{"compound": "MgZr₂Pt", "space_group": "P4mm", "system": "point defect Pt_{Mg} (q = 0), 32-atom host supercell, chemical potentials taken from the elemental phases", "method": "r2SCAN", "formation energy [eV]": -1.39}